DFT results

harmonic transition-state theory on r2SCAN+rVV10//rev-vdW-DF2 gives the Al(CH₃)₃Br* fragmentation step giving Al(CH₃)₂Br* + CH₃* on an Al₃Sc(111) slab with an Al/Sc mixed termination (remark: the same calculation in rev-vdW-DF2 missed its lab check on barriers; an adsorbate has partly split; an earlier saddle may be higher) a base-10 logarithm of the forward reaction rate constant in s⁻¹ at 200 °C of 8.9, a base-10 logarithm of the forward reaction rate constant in s⁻¹ at 300 °C of 9.3 and a base-10 logarithm of the forward reaction rate constant in s⁻¹ at 400 °C of 9.7. LDA predicts that Al,Si-codoped polar orthorhombic (Pca2_1) HfO₂ with Al on 12.5% and Si on 6.25% of the cation sites and compensating vacancies on 3.12% of the O sites (stress-free, one quasi-random Hf26Al4Si2O62 cell, single domain, axis 1 the long one and 3 along the polarization as counted from fluorite) (remark: not checked against measurements; uncertain, as one strain is very soft) has a piezoelectric strain constant d33 of -5.8 pm/V, a piezoelectric strain constant d31 of 8.0 pm/V, a piezoelectric strain constant d32 of -6.1 pm/V, a piezoelectric strain constant d15 of -0.8 pm/V and a piezoelectric strain constant d24 of 25.0 pm/V. ωB97X-D3(BJ) predicts that gaseous RuCl2(CO)2 (name: dicarbonyldichlororuthenium) has a Hirshfeld atomic charge of Ru of 0.48 e, a Hirshfeld atomic charge of each Cl of -0.28 e and a Hirshfeld charge on each CO ligand of 0.04 e. harmonic transition-state theory on rev-vdW-DF2 gives the reaction Ir(C2H4)2(Cp)* → Ir(C2H4)(Cp)* + C2H4* on Ir(211) (remark: this method missed its lab check on barriers; it probably has a faster way to split) a base-10 logarithm of the forward reaction rate constant in s⁻¹ at 200 °C of 8.9, a base-10 logarithm of the forward reaction rate constant in s⁻¹ at 300 °C of 9.8, a base-10 logarithm of the forward reaction rate constant in s⁻¹ at 400 °C of 10.5, a log10 of the reverse rate coefficient in s⁻¹ per surface site at 300 °C, for unit coverages of the reacting species of -6.7 and a log10 of the reactive uptake coefficient per gas-surface collision at T = 300 °C of 0.0. harmonic transition-state theory on optB88-vdW//rev-vdW-DF2 gives the reaction Ru(CH3)Cp(CO)* → RuCp(CO)* + CH3* on Ru(0001) (remark: the same calculation in rev-vdW-DF2 missed its lab check on barriers) a base-10 logarithm of the forward reaction rate constant in s⁻¹ at 200 °C of 12.8, a base-10 logarithm of the forward reaction rate constant in s⁻¹ at 300 °C of 12.9, a base-10 logarithm of the forward reaction rate constant in s⁻¹ at 400 °C of 12.9 and a log10 of the reverse rate coefficient in s⁻¹ per surface site at 300 °C, for unit coverages of the reacting species of 5.5. r2SCAN+rVV10 predicts that polar orthorhombic (Pca21) HfO2 with Sr on 3.12% of the cation sites and compensating vacancies on 1.56% of the O sites ((111) film at +1% biaxial strain, one quasi-random Hf31SrO63 cell, lowest unconstrained path found for polarization reversal in 32 formula units) has a volume per cation at the transition state of 33.44 Å^3 and a calculated band-gap energy (at the transition state) of 4.9 eV. HSE06 gives O on C's site next to a vacancy of Si in 3C-SiC in F-43m (3C polytype, charge -1, spin 1/2, about Cs symmetry, nucleus: Si with 4 C at 1.83 to 1.91 Å, 1.83 Å from the atom with the most spin, mean of 2 alike) a site spin magnetisation (Voronoi-cell integration) of 0.010 electrons, a local s-channel spin population (PAW-sphere projection) of -0.003 electrons, a l = 1 component of the spin population in the atom's PAW sphere of -0.007 electrons and a Nd↑ − Nd↓ in the atom's PAW sphere of 0.011 electrons. PBEsol on r2SCAN geometries predicts that Cu_Ta in Ta₂N in P3̄1m (remark: not checked against measurements) has a Cu impurity formation energy, referenced to bulk Cu and bulk Ta of 2.59 eV. RPBE//rev-vdW-DF2 gives the reaction Zr(CH3NCH2)(N(CH3)2)2(Cp)* → Zr(N(CH3)2)2(Cp)* + CH3NCH2* on Si-terminated ZrSi2(021) (axes c < a < b) (remark: this method puts whole depositions too far uphill) a reaction energy relative to isolated adsorbed species, without coadsorbate interactions of -0.42 eV. PBEsol gives a cluster of 3 Pt atoms on the 2×1-reconstructed Si(100) surface with one H adsorbed on each dimer atom (lowest form found, including any reaction with the surface) (remark: the same calculation in r2SCAN+rVV10 missed its lab check; may include a change of the surface itself; it reacts with the surface, and a lower structure may well be missing; the program warned about an electronic state) a per-atom atomisation energy of the adsorbed cluster into gas-phase atoms, leaving the clean slab of 5.99 eV. r2SCAN+rVV10 gives the reaction O-Zr(NMe2)3* + H2O → O-Zr(NMe2)2(OH)* + HNMe2 (co-reactant's ligand exchange; following O-H* + Zr(NMe2)4 → O-Zr(NMe2)3* + HNMe2; the grafted Zr is bonded to one O and one OH of the surface) on α-cristobalite SiO₂(101) with 4.9 Q3 silanols (single Si-OH) per nm² (1.63 nm² cell) (remark: other bonds change too; the starting surface has a lower form) a Bader charge of the reacting Zr atom at the transition state of 2.53 e and a Bader charge of the reacting N atom at the transition state of -1.25 e. PBE0-D3(BJ)//ωB97X-D3(BJ) gives the reactant complex of the gas-phase reaction MoH2Cp2 + Si(OH)2(OSiH3)2 → MoH(OSi(OH)(OSiH3)2)Cp2 + H2 (singlet; second reactant: a molecular model of a geminal silanol; surface modeled: silica) (remark: not checked against measurements) a relative enthalpy ΔH at 298 K (isolated reactants taken as zero) of -49.7 kJ/mol. RPBE//r2SCAN+rVV10 gives the etch reaction ZnCl2(s) + HCOOH(g) → ZnCl(HCOO)(g) + HCl(g) of crystalline ZnCl₂ in Pna21 (remark: only r2SCAN+rVV10 has a lab check's verdict) an overall energy of reaction per atom etched of 1.01 eV. r2SCAN+rVV10 predicts that SiH₂Cl₂ on clean Al(111) (coverage 0.91 per nm², intact) (remark: partly dissociated, with a bond stretched by over 18%; at best metastable, as a reacted form is lower in r2SCAN+rVV10) has a length of the shortest adsorbate-to-surface Si-Al bond of 2.52 Å, a length of the shortest adsorbate-to-surface Cl-Al bond of 2.34 Å, a largest Δd(Si-Cl) on adsorption of 0.414 Å and a largest Δd(Si-H) on adsorption of 0.013 Å. harmonic free energies on optB88-vdW//rev-vdW-DF2 predicts that NH₃-covered Sc/Si-terminated ScSi(010) (c < a < b setting) (1.16 nm² cell) (remark: not checked against measurements; rough, and ignores reactions) has a thermodynamic equilibrium coverage (T = 200 °C, p = 10 Pa NH₃) of 0.9 per nm², a thermodynamic equilibrium coverage (T = 300 °C, p = 10 Pa NH₃) of 0.0 per nm² and a thermodynamic equilibrium coverage (T = 400 °C, p = 10 Pa NH₃) of 0.0 per nm². ωB97X-D3(BJ) predicts that gaseous RhI3⁻ (quartet, anion of: rhodium triiodide) (remark: a ground state's spin is unsure) has a harmonic vibrational frequency of mode 1 of 6 (ascending order) of 37 cm-1, a harmonic vibrational frequency of mode 2 of 6 (ascending order) of 38 cm-1, a harmonic vibrational frequency of mode 3 of 6 (ascending order) of 50 cm-1, a harmonic vibrational frequency of mode 4 of 6 (ascending order) of 142 cm-1, a harmonic vibrational frequency of mode 5 of 6 (ascending order) of 216 cm-1 and a harmonic vibrational frequency of mode 6 of 6 (ascending order) of 217 cm-1. PBEsol gives perovskite SrTiO3 with 7 Hf for Ti in 8 formula units (one quasi-random cell, stress-free) (remark: not checked against measurements) an energy measured from the phase-separated perovskites 0.125 SrTiO₃ + 0.875 SrHfO₃ of 37.9 meV per formula unit. HSE06//r2SCAN+rVV10 gives the reaction HF(g) → HF(surface, split or whole) on hydroxylated rutile SnO2(110), with 4.7 terminal OH and 4.7 bridging OH per nm², after adsorbing 0.8 HF per nm² (1.29 nm² cell) (remark: not checked against measurements; sensitive to the slab's thickness) a mean energy change of the reaction on going from zero to this coverage of -0.80 eV. transition-state theory on r2SCAN+rVV10 gives the reaction O-H* + MoO2Cl2 → O-MoO2Cl* + HCl at a full inhibitor layer of ethanol (bound by EtOH + OH* → C2H5O* + H2O; 5.9 per nm²) on amorphous HfO₂ with 6.7 OH/nm² (1.19 nm² cell, gas at 10 Pa) (remark: not checked against measurements; a surface atom is drawn up, over an unknown barrier; from a constrained structure, not a true saddle; one patch of a glass that a learned potential made; the true top may be higher; with estimated vibrations) a log10 of the attempt frequency for reaction from the adsorbed state in s⁻¹ at 400 °C of 11.7 and a log10 of the first-order rate constant for reaction of the adsorbed species, in s⁻¹, at 400 °C of 4.8. scalar-relativistic PBE0 predicts that an isolated pair of neutral Y and Pt atoms (lowest electronic state found, relative to the separate atoms) (remark: not checked against measurements; lacks spin-orbit coupling, which matters here) has a pair potential V(r) at r = 1.1 Å of 145.2 eV, a pair potential V(r) at r = 1.2 Å of 89.12 eV, a pair potential V(r) at r = 1.3 Å of 54.18 eV, a pair potential V(r) at r = 1.4 Å of 32.01 eV, a pair potential V(r) at r = 1.5 Å of 17.88 eV and a pair potential V(r) at r = 1.6 Å of 8.909 eV. DD-r2SCAN predicts that Br_O in alpha-Al₂O₃ (net spin 1 μB at charge +2 and 0 μB at charge +1, in a metastable form at charge +1) (remark: one charge is never the lowest (negative U)) has a (+/2+) defect level above the top of the valence band of 2.06 eV and a (+/2+) defect level below the bottom of the conduction band of 8.09 eV. rev-vdW-DF2//r2SCAN+rVV10 predicts that the reaction HF(g) → F(surface) + 1/2 H2(g) on Mo(110) + 0.5 ML O (2×1, 3-fold hollow) + 3.6 F(ads) per nm² (1.12 nm² cell) (remark: r2SCAN+rVV10 missed its lab check) has a mean energy change of the reaction on going from zero to this coverage of -1.08 eV. r2SCAN predicts that interstitial F (Fᵢ) diffusion in Al₃Ru₂ in I4/mmm (at the highest saddle for diffusion within the (001) plane, F next to 2 Al) has a lower F vibrational frequency ħω normal to the jump path in a rigid host lattice of 19 meV and a higher F vibrational frequency ħω normal to the jump path in a rigid host lattice of 85 meV. harmonic transition-state theory on RPBE//rev-vdW-DF2 predicts that PtCl(CO)* → PtCl* + CO* on Si-terminated PtSi(011) (b < a < c) has a base-10 logarithm of the forward reaction rate constant in s⁻¹ at 200 °C of -1.0, a base-10 logarithm of the forward reaction rate constant in s⁻¹ at 300 °C of 1.4, a base-10 logarithm of the forward reaction rate constant in s⁻¹ at 400 °C of 3.2 and a log10 of the reverse rate coefficient in s⁻¹ per surface site at 300 °C, for unit coverages of the reacting species of 9.0. r2SCAN-D4//ωB97X-D3(BJ) gives electron-impact cracking of MoOBr₄ gas to MoBr₄⁺ + O + 2e⁻ (remark: not checked against measurements) a thermodynamic threshold energy at 0 K of 13.10 eV. HSE06 on r2SCAN geometries predicts that an O atom (bonded to 4 Zn; 2.74 Å from the defect) at interstitial H (charge +1; as a hydroxyl; nearest metals In at 2.6 Å, In at 2.6 Å, Zn at 2.7 Å, Zn at 2.8 Å and Zn at 3.0 Å) in amorphous indium-zinc oxide (2:1 In:Zn) (remark: such values missed their lab check; a learned potential made the glass; includes a lasting rearrangement of the glass) has a nuclear quadrupole coupling constant C_Q of ¹⁷O of -2.79 MHz. PBEsol ΔSCF on r2SCAN+rVV10 geometries gives a surface Al atom (bonded to 3 N, and to Cl of the adsorbate; 0.1 Å above the adsorbate-free surface's top heavy atom) beside reacted MoO2Cl2 (split into ClMoO2 (on Al and N) and Cl (on Al)) on bare, unpassivated (101̄0) AlN (coverage 1.08 per nm²) (remark: its lab check passed, but had no case like this; other products may be lower) a ΔEB(Al 2p3/2) relative to the substrate line of -0.06 eV. ωB97M-V without VV10//ωB97X-D3(BJ) gives gaseous AlCl(NCO) (name: chloro(isocyanato)aluminium) a dipole moment of 2.01 D. PBEsol on rescaled r2SCAN geometries gives a self-supporting film (orientation (110), thickness 1.05 nm) of AlRh in Pm3̄m (5 atomic layers, with 8 H atoms/nm² adsorbed in an ordered layer on the top face) an electronic density of states D(EF) per atom of the conducting material of 0.286 states/(eV atom). rev-vdW-DF2//r2SCAN+rVV10 gives 1,2,4-triazole adsorbed on hydroxylated anatase TiO2(001), with 4.7 terminal OH per nm² (coverage 0.78 per nm², intact) (remark: not checked against measurements; the real surface's reconstruction is left out) an E_ads (negative for stable adsorption) of -0.94 eV. LAK on r2SCAN geometries gives an O atom (bonded to 1 In and 3 Zn; 2.58 Å from the defect) at an O vacancy holding one H (charge -1; as H on metal; the missing O was bonded to 1 In and 2 Zn; nearest metals Zn at 1.6 Å, Zn at 1.9 Å, In at 2.0 Å, Zn at 3.0 Å and Zn at 3.1 Å) in In-Ga-Zn oxide (amorphous, 1:1:2 metal atomic ratio) (remark: such values missed their lab check; a learned potential made the glass; it may ionize in a larger cell; metals trap two of the electrons, and in HSE06 such forms are almost never as stable as charge +1; the sign means little, as η is near 1) a nuclear quadrupole coupling constant C_Q of ¹⁷O of 2.02 MHz. ωB97M-V//r2SCAN+rVV10 predicts that ZrCl4 adsorbed on bare α-MoO3(010) (coverage 0.77 per nm², intact) (remark: not checked against measurements) has an E_ads (negative for stable adsorption) of -0.62 eV.